First-principles data

crystal	space group	case	functional	remark	result
BaSrLaTaO6	Cm	-3% uniaxial deformation along [001]	r²SCAN	-	strain-induced change in total energy 7.787 meV atom⁻¹; uniaxial stress (+ tensile, − compressive) -5.103 GPa
Sc2PtAgAl4	Amm2	-	SevenNet-0 (machine-learned potential)	-	bulk modulus K 95 GPa
Ca2PbCl6	P-31c	-	r²SCAN	doubtful: it includes the strain energy of another functional's geometry	total energy with respect to the P-31m configuration with 67% unlike-atom pairs -0.420 meV atom⁻¹
Mo4Co2CuNi	Pmm2	-	SevenNet-0 (machine-learned potential)	-	ΔH_f 0.05 eV per atom
Ca2CuInO3S	P4/nmm	-	PBEsol	-	median optical transition energy E_med 5.804 eV
Mg2Pt5P2	P4/mmm	-	PBEsol	-	ΔH_f -0.71 eV per atom
Ba3Sn2O7	Cmmm	-	PBEsol	-	atomic volume 15.5 Å3/atom
HfCr3C2N2	C2/m	-	HISS	-	theoretical bandgap 0.00 eV
Ti2AuNiCu2In2	P-4m2	-	r2SCAN+rVV10	-	atomic volume 15.3 Å3/atom
PbCdSn2Se4	P-1	-	PET-MAD-S 1.6 (machine-learned potential)	-	aggregate shear-wave velocity V_S 1.879 km/s; Θ_D (elastic) 208.9 K
C16H48Ge4Ga2P2	P-1	-	r2SCAN+D3(BJ)	doubtful	hole effective mass (harmonic mean over directions) 3.699 mₑ
ordered Ga0.5Al1.5BN3	P3m1	pressure: 10 GPa	PBE0	-	theoretical bandgap 5.84 eV